DFT results

NiCp(NO) adsorbed on Al/Ni-terminated NiAl(110) precovered with 10.7 H per nm², 0.94 nm² cell
functional: rev-vdW-DF2
remark: the layer rearranges into a higher form than its reference, and a lower one may exist
longest C-C bond length within the adsorbate: 1.44 Å
Ni-N bond length within the adsorbate: 1.83 Å
N-O bond length within the adsorbate: 1.41 Å